{"formula": "rhombohedral LaAlO3", "sg": "R-3c", "case": "Hf on Al's site next to a vacancy of Al, in its lowest form at each charge", "xc": "HSE06", "remark": "rough, as the host's stress is far from linear; not checked against measurements", "formation energy change ΔE_form at the VBM for defect charge -2 and a -1.5% hydrostatic change in cell volume [meV]": 450, "formation energy change ΔE_form at the VBM for defect charge -2 and a +1.5% hydrostatic change in cell volume [meV]": -449, "E_form(ε_biax = +2%) − E_form(ε_biax = 0), (001) plane, q = -2, EF = EV [meV]": -1200, "change in defect formation energy at -1% strain under uniaxial stress along [100] for charge state -2, most favorable orientation, Fermi level at the VBM [meV]": -56, "change in defect formation energy at +1% strain under uniaxial stress along [100] for charge state -2, most favorable orientation, Fermi level at the VBM [meV]": -181}
{"formula": "hydroxylated α-Al2O3(0001) (5.1 nm⁻² terminal OH, 5.1 nm⁻² bridging OH)", "case": "etch step *Al + *OH + HCl(g) + H2O(g) → *Al-Cl + H2O(g) + H2O(g) (HCl turning OH into H2O, with H2O as the proton's relay), A_cell = 1.37 nm²", "xc": "RPBE//r²SCAN+rVV10", "remark": "not checked against measurements; a higher saddle may lie on the way; the saddle covers only a later part of the step; the saddle covers only part of the step", "backward barrier from the surface-bound products [eV]": 0.30}
{"formula": "antipolar orthorhombic (Pbca) ZrO2 with La on 6.25% of the cation sites, Sc on 6.25% of the cation sites and compensating vacancies on 3.12% of the O sites", "case": "stress-free, one quasi-random Zr28La2Sc2O62 cell", "xc": "r²SCAN+rVV10", "remark": "not checked against measurements; a more distorted form of the stress-free polar phase is lower", "relative energy with respect to the ferroelectric Pca2_1 phase [meV per formula unit]": -7.8}
{"formula": "unsupported 4-cation-layer slab model of the rutile (P42/mnm) GeO2 (110) surface", "case": "2×1 cell of 36 Å² with 1 (O → 2 F) exchanges per face", "xc": "one-shot HSE06 on r²SCAN+rVV10 orbitals and geometries", "remark": "this method missed its lab check; the k-mesh can miss a band edge", "ionization energy (IE) from the bulk VBM to the mean vacuum level of the two faces [eV]": 10.02}
{"formula": "monoclinic ZrO2", "case": "Re incorporated on the Zr sublattice (Re(Zr))", "xc": "DD-RSH-CAM", "q_min (lowest stable charge state) [e]": -3}
{"formula": "Si-terminated IrSi(011) with S at the transition state for inward diffusion", "case": "b shortest, c longest axis, 1.3 S atoms/nm², between the most stable site on top and the most stable within 2.15 Å depth", "xc": "rev-vdW-DF2", "remark": "a whole plane shifted sideways, so it may depend on the slab's size; the saddle leads to a state with a displaced host atom", "S height above the topmost atoms of the clean surface [Å]": -1.62, "S–Si nearest-neighbour distance [Å]": 2.19, "S–Ir nearest-neighbour distance [Å]": 2.24, "net charge on sulfur (Bader partitioning) [e]": -0.87}
{"formula": "AbBcBbA BcCaCcB to AbBcBbA CaAbAaC sliding transition of a parallel MoSi2N4 bilayer", "case": "1 GPa out-of-plane compression, bottom-to-top site notation, anions capitalized", "xc": "optB86b-vdW", "remark": "the same calculation in r2SCAN+rVV10 missed its lab check", "shear domain wall width (Frenkel-Kontorova model) [nm]": 6.36}
{"formula": "prereaction complex for gas-phase formation of Sn(CH3)2(OH)2 and CH4 from Sn(CH3)3(OH) and H2O by protonolysis", "case": "singlet spin state", "xc": "ωB97X-D3(BJ)", "entropy relative to the separated reactants at 298 K and 1 bar [J/(mol K)]": -127.9, "Hirshfeld fragment charge (first reactant) [e]": 0.05}
{"formula": "unsupported 6-cation-layer slab model of the rutile (P42/mnm) TiO2 (110) surface", "case": "p(2×1), clean surfaces, 2 substitutional Dy at Ti sites with 1 O vacancy per 38 Å² cell, dopants in the middle of the film", "xc": "one-shot HSE06 on r²SCAN+rVV10 orbitals and geometries", "remark": "not checked against measurements; the k-mesh can miss a band edge; 4f levels left out", "ionization energy (IE) on the side with the higher vacuum energy [eV]": 8.50, "ionisation potential referenced to the lower of the two faces' vacuum levels [eV]": 7.82}
{"formula": "TiSi2", "sg": "Cmcm, No. 63", "case": "Mo at an interstitial site (Mo(i))", "xc": "r²SCAN", "partial charge on molybdenum from Bader analysis [e]": -1.02, "μ(Mo) [Bohr magnetons]": 0, "trace of the relaxation volume tensor [Å3]": 32.7, "shortest Mo-Si interatomic distance [Å]": 2.27, "shortest Mo-Ti interatomic distance [Å]": 2.68}
{"formula": "AlBrI2/D0_23-ZrAl3(110) (Al-terminated)", "xc": "detailed balance with unit sticking on rev-vdW-DF2", "remark": "this method missed its lab check on binding energies; some starts fell apart, so it may be short-lived", "base-10 logarithm of the desorption rate constant in s⁻¹ at 200 °C": -9.2, "base-10 logarithm of the desorption rate constant in s⁻¹ at 300 °C": -4.7, "base-10 logarithm of the desorption rate constant in s⁻¹ at 400 °C": -1.5}
{"formula": "amorphous phase of In-Ga-Zn-O with 2:1:1 cation stoichiometry", "case": "Ga atom (bonded to 4 O; to 5 O without the defect; 2.67 Å from the defect) at interstitial H (charge -1; as a hydroxyl; nearest metals Ga at 2.4 Å, In at 2.5 Å, Ga at 2.7 Å, Zn at 2.7 Å and In at 2.7 Å)", "xc": "HSE06 on r²SCAN geometries", "remark": "such values missed their lab check; a learned potential made the glass; metals trap two of the electrons, and in HSE06 such forms are almost never as stable as charge +1; includes a lasting rearrangement of the glass", "⁷¹Ga quadrupole coupling C_Q (eQV_zz/h) [MHz]": 10.5}
{"formula": "the reaction AlCl3* → AlCl2* + Cl* on Al-terminated θ-CuAl2(001) precovered with 3.8 (Cp) per nm²", "case": "1.83 nm² cell", "xc": "harmonic transition-state theory on RPBE//rev-vdW-DF2", "remark": "the surface itself rearranges; the layer rearranges into a higher form than its reference, and a lower one may exist; the search may have missed a lower arrangement of the layer; any barrier to entering the layer is left out; only an estimate, as no saddle converged; may be too fast, as any rise to the separated fragments isn't counted", "log10 γ (reaction probability per gas-phase collision with the surface, no blocking by the layer, 300 °C)": -20.2}
{"formula": "HfO2 layer on the (001) surface of silicon", "case": "O atom (bonded to 1 B at 1.33 Å and 1 Si at 1.66 Å with an angle of 145°; bonded to the added B; 0.3 Å into the Si from the interface) at a Si dangling bond (backed by two Si and one O) with B in place of the Si (charge 0; 1.1 Å into the Si from the interface) in a stack", "xc": "r²SCAN ΔSCF on HSE06 geometries", "remark": "atoms' shifts narrowly missed their lab check; one small model of the interface; includes this model's interface dipole", "O 1s core-electron binding energy shift (ΔCEBE), zeroed at the interior average of the amorphous HfO2 film without the defect [eV]": 1.18}
{"formula": "SiO2 on Si0.75Ge0.25(110) pseudomorphic to Si", "case": "Si atom (bonded to 3 Si at 2.32 to 2.34 Å; 0.0 Å from the defect's centre; 1.0 Å into the Si0.75Ge0.25 from the interface) at a Si dangling bond (backed by three Si, a centre of the Pb family) (charge 0; spin moment 1 μB; 1.0 Å into the Si0.75Ge0.25 from the interface) in a stack", "xc": "HSE06", "remark": "one small model of the interface", "Si IAO charge (ground state) [e]": -0.10}
{"formula": "a Ge dangling bond (backed by two Ge and one O) near the interface of Al2O3 on Ge(001)", "case": "0.3 Å into the Ge from interface 2, the lower (001) face of Ge against Al2O3, total charge 0, reaction: Ge-H + H2O → Ge-OH + H2", "xc": "r²SCAN+rVV10 + transition-state theory with a kT/h prefactor", "remark": "one path at one site in one model; not checked against measurements", "log10 of the ZPE-corrected forward rate constant in s⁻¹ at 125 °C": -6.2, "log10 of the ZPE-corrected forward rate constant in s⁻¹ at 400 °C": 1.8, "zero-point-corrected log10 of the reverse reaction rate in s⁻¹ at 125 °C": 4.4, "zero-point-corrected log10 of the reverse reaction rate in s⁻¹ at 400 °C": 8.1}
{"formula": "rutile SnO2", "sg": "P42/mnm", "case": "Mn on Sn's site, charge +1, spin 2, about C2v symmetry, nucleus: Sn with 6 O at 2.02 to 2.25 Å, 3.94 Å from the atom with the most spin, mean of 2 alike", "xc": "DD-PBE0 on HSE06 geometries", "spin-up minus spin-down electron count in the atom's Voronoi cell [electrons]": -0.005}
{"formula": "CuAu-type InGaAs2", "case": "Pd incorporated on the Ga sublattice (Pd(Ga)), spin state with total moment 1 μB for defect charge 0 and 0 μB for defect charge -1", "xc": "DD-r²SCAN", "remark": "such values missed their lab check", "structural relaxation energy of the q = 0 state from the atomic positions of the q = -1 state [eV]": 0.14, "Huang–Rhys S of the final charge state 0 after a vertical transition at the geometry of charge state -1": 14, "effective mode energy in charge state 0, one-dimensional 0/-1 configuration coordinate [meV]": 9, "structural relaxation energy of the q = -1 state from the atomic positions of the q = 0 state [eV]": 0.12, "Huang–Rhys S of the final charge state -1 after a vertical transition at the geometry of charge state 0": 13, "effective mode energy in charge state -1, one-dimensional 0/-1 configuration coordinate [meV]": 8}
{"formula": "Ga vacancy near the SiO2 interface on both polar faces of Al0.25Ga0.75N", "case": "5.8 Å deep in Al0.25Ga0.75N, measured from interface 1 (metal-polar (0001) face of Al0.25Ga0.75N against SiO2), 4 N neighbours", "xc": "r²SCAN", "remark": "one site in one model; not converged with the cell's size; an unsure charge correction; the same calculation in HSE06 missed its lab check", "effective correlation energy U_eff at charge state -2 [eV]": 0.45}
{"formula": "diamond cubic Si", "sg": "Fd-3m, No. 227", "case": "Be at an interstitial site (Be(i)), charge +1, spin 1/2, about D3d symmetry, nucleus: Si with 4 Si at 2.35 to 2.36 Å, 5.92 Å from the atom with the most spin, mean of 2 alike", "xc": "DD-PBE0 on HSE06 geometries", "spin-up minus spin-down electron count in the atom's Voronoi cell [electrons]": 0.008}
{"formula": "TaN", "sg": "Fm-3m, No. 225", "xc": "RPBE on rescaled r²SCAN geometries", "remark": "not checked against measurements", "area-normalised bulk conductance in the ballistic limit ([001] direction, 300 K) [×10¹⁵ S/m²]": 1.45}
{"formula": "amorphous Ga-Zn oxide (Ga:Zn = 1:2)", "case": "11 O atoms (those within 4 Å of the defect) at an O vacancy (charge +2; the missing O was bonded to 1 Ga and 3 Zn; nearest metals Ga at 1.8 Å, Zn at 2.2 Å, Zn at 2.3 Å, Zn at 2.3 Å and Zn at 3.1 Å)", "xc": "r²SCAN", "remark": "not checked against measurements; a learned potential made the glass; without the cell's charged background, about 0.2 eV higher per unit of positive charge", "mean initial-state ΔEB(O 1s) relative to the same atoms with no defect [eV]": 0.47}
{"formula": "amorphous SiO2 with 4.1 OH per nm²", "case": "reaction O-H* + O-Sn(OMe)3* → (O)2Sn(OMe)2* + MeOH (later ligand exchange; following O-H* + Sn(OMe)4 → O-Sn(OMe)3* + MeOH; the grafted Sn is bonded to one O and one OH of the surface), 1.45 nm² cell", "xc": "transition-state theory on HSE06-D3(BJ)//r²SCAN+rVV10 with a CCSD(T) cluster correction", "remark": "r2SCAN+rVV10 missed its lab check on barriers; one patch of a glass that a learned potential made; the products lie above the transition state", "log₁₀ k at 100 °C (barrier crossing, k in s⁻¹)": 4.7, "log₁₀ k at 200 °C (barrier crossing, k in s⁻¹)": 6.4, "log₁₀ k at 300 °C (barrier crossing, k in s⁻¹)": 7.5, "log₁₀ k at 400 °C (barrier crossing, k in s⁻¹)": 8.3}
{"formula": "α-Ga2O3 (R-3c) with Ta on 6.25% of the Ga sites (2.6×10²¹ cm⁻³)", "case": "periodic array of neutral dopants, at the undoped r2SCAN lattice, no spin-orbit coupling", "xc": "LAK on r²SCAN geometries", "remark": "the same calculation in HSE06 missed its lab check; dopant states pin the Fermi level, so the carrier count is an estimate", "calculated doping-induced change in the separation of the host-like conduction and valence band edges [eV]": 0.257}
{"formula": "reaction Ru(C6H6)* → Ru(cyclo[CCHCHCHCHCH])* + H* on Al/Ru-terminated RuAl(110)", "xc": "harmonic transition-state theory on RPBE//rev-vdW-DF2", "log10(kf/s⁻¹) at 200 °C": -0.2, "log10(kf/s⁻¹) at 300 °C": 2.0, "log10(kf/s⁻¹) at 400 °C": 3.6}
{"formula": "alpha-Bi2Te3", "case": "Ag at an interstitial site (Ag(i))", "xc": "HSE06", "nearest-neighbour distance dNN of Ag (neighbour: Te), charge +1 [Å]": 2.95}
{"formula": "wurtzite GaN", "sg": "P63mc", "case": "Ca on Ga's site next to P on N's site, net spin 0 μB at charge +3 and 1 μB at charge +2, in a metastable form at charge +3", "xc": "HSE06", "remark": "it has rearranged away from the named sites; one charge is never the lowest (negative U); the same atoms are lower as another defect; from an extrapolated curve; such barriers missed their lab check, and real ones can be far lower", "classical activation energy for electron capture at charge +3, from the CC diagram [eV]": 2.45}
{"formula": "gas-phase complex formed between InCl3 and CH3C(O)OH before protolysis releases HCl and leaves In(CH3C(O)O)Cl2", "case": "singlet spin state", "xc": "ωB97X-D3(BJ)", "interatomic distance R(In-Cl) for the bond cleaved during the reaction [Å]": 2.36, "MBO(In–Cl) for the bond broken during the reaction": 0.82, "interatomic distance R(H-O) for the bond cleaved during the reaction [Å]": 0.99, "MBO(H–O) for the bond broken during the reaction": 0.87, "indium–oxygen distance for the bond that the reaction forms [Å]": 2.20, "Mayer bond order of the new In–O bond made by the reaction": 0.36}
{"formula": "B-O bond-breaking step in the etching of borosilicate glass by aqueous H3PO4 + H3O⁺ (cluster model B(OH)2-OSi(OH)3)", "case": "extra explicit H2O: 3, etchant: 1 mol/L, preassociated, mechanism: associative", "xc": "ωB97M-V/C-PCM//B3LYP-D4", "remark": "this method missed its lab check; in ωB97M-V/SMD it lies below a neighboring minimum, so is no barrier from that side", "ΔG(separated reactants → TS2) at 25 °C (H transfer) [kJ/mol]": 73.6, "ΔG(TS3, B–O cleavage) vs. separated reactants at 25 °C [kJ/mol]": 67.1}
{"formula": "clean GaAs(110) surface", "case": "reaction GeH4(g) → GeH3* + H* (dissociative adsorption; GeH3 goes to the Ga atom and H to the As atom) at two bonded surface atoms (bare Ga and bare As), in-plane supercell area 1.35 nm²", "xc": "RPBE//r²SCAN+rVV10", "remark": "not checked against measurements", "binding energy before reaction (negative if bound) [eV]": 0.13, "ΔE_rxn from the separated reactants to the product [eV]": 0.54, "reaction energy at the most stable site found, from separated reactants to product [eV]": -0.02}
{"formula": "bare (10-10) facet of hexagonal wurtzite ZnO", "case": "surface O atom (bonded to 3 Zn, and to Si of the adsorbate; 0.2 Å above the adsorbate-free surface's top heavy atom) beside reacted SiMe3Cl (split into C3H9Si (on O) and Cl (on Zn)), coverage 0.75 × 10¹⁴ cm⁻²", "xc": "r²SCAN ΔSCF on r²SCAN+rVV10 geometries", "remark": "its lab check passed, but had no case like this; other products may be lower", "EB(O 1s) (adsorbate-free surface E_vac = 0, calibrated to one experimental line) [eV]": 536.61, "oxygen 1s core-electron binding energy shift (ΔCEBE) from the same level in the substrate [eV]": 1.14, "O 1s initial-state shift vs. the substrate line [eV]": 0.69, "ΔBE_final(O 1s) vs. substrate peak [eV]": 0.45}
{"formula": "β-Si3N4(0001) with 6.0 NH2 and 6.0 NH per nm²", "case": "reaction N-Ti(NH2)(NMe2)2* + NH3 → N-Ti(NH2)2(NMe2)* + HNMe2 (co-reactant's ligand exchange; following N-H* + Ti(NMe2)4 → N-Ti(NMe2)3* + HNMe2 and then N-Ti(NMe2)3* + NH3 → N-Ti(NH2)(NMe2)2* + HNMe2; the grafted Ti is bonded to one NH of the surface), 1.50 nm² cell", "xc": "transition-state theory on rev-vdW-DF2//r²SCAN+rVV10", "remark": "r2SCAN+rVV10 missed its lab check on barriers", "log10 of the pseudo-first-order rate constant (s⁻¹) for reaction of a free site with the gas at 1 Torr and 100 °C": -5.6, "log10 of the pseudo-first-order rate constant (s⁻¹) for reaction of a free site with the gas at 1 Torr and 200 °C": -3.9, "log10 of the pseudo-first-order rate constant (s⁻¹) for reaction of a free site with the gas at 1 Torr and 300 °C": -2.7, "log10 of the pseudo-first-order rate constant (s⁻¹) for reaction of a free site with the gas at 1 Torr and 400 °C": -1.9, "log10 surface reaction rate constant (s⁻¹, from the adsorbed state, 100 °C)": 0.8, "log10 surface reaction rate constant (s⁻¹, from the adsorbed state, 200 °C)": 3.2}